Q: What does r2SCAN ΔSCF on r2SCAN+rVV10 geometries give for a Hf atom (in C8H25HfN4; bonded to 4 N, and to O and N of the surface) of reacted Hf(NMe2)4 (turned into C8H25HfN4 (with H from the slab, on N and O)) on monoclinic HfO₂(001) after amination, with bridge-bonded NH₂ at 3.8 nm⁻² and bridge-bonded OH at 3.8 nm⁻² (surface coverage 0.95 nm⁻²) (remark: its lab check passed, but had no case like this; the surface is metastable, as it has a lower form; other products may be lower; less sure for a transition metal in a compound)?
A: The Hf 4f7/2 core-level shift with respect to the substrate line is -0.79 eV, the initial-state part of BE(Hf 4f7/2) − BE(substrate Hf 4f7/2) is -0.79 eV and the final-state term of ΔEB(Hf 4f7/2) relative to the substrate peak is 0.00 eV.